Computed values

| Crystal | Space group | Functional | Lowest optical phonon at the zone centre (negative if imaginary) [cm⁻¹] |
|---|---|---|---|
| Pb2GeSe2Te | P3m1 | r²SCAN | 37.37 |